corundum-type In2O3 (R-3c), (0001) surface, 7.4 Å film by DFT-PBE => electron affinity 5.1 eV [measured: In2O3 (Ia-3): electron affinity = 4.5 eV]
monoclinic InGa3Al2N6 (Cm, monoclinic) by DFT-r2SCAN => lattice constant a 11.85 Å, lattice constant b 3.208 Å, lattice constant c 7.645 Å